Computed values

According to LDA, Pb₄SSe₂Te (R3m) (ordered, space group R3m, 10% unlike pairs) (remark: doubtful: it includes the strain energy of another functional's geometry) has an enthalpy of formation of -0.5 eV atom⁻¹.
At the LDA level, ordered Ba₀.₅Sr₀.₅Sn₂ (P2/m) (remark: doubtful: it includes the strain energy of another functional's geometry) shows an enthalpy of formation of -0.6 eV atom⁻¹.
At the PBEsol level, Fe₃V (I4/mmm) (remark: doubtful) shows an enthalpy of formation of 0.0 eV atom⁻¹.
According to SCAN+rVV10, C₆CrNb₂Ta₃ (P3m1) (remark: doubtful: it includes the strain energy of another functional's geometry) has an enthalpy of formation of -0.5 eV atom⁻¹.